Simulation summary

Formula  Symmetry  Case  Theory  PBEsol band gap [eV]
Ag₂Pd₂Li  R3̄m  compare: mixture  DFT-PBEsol  0.00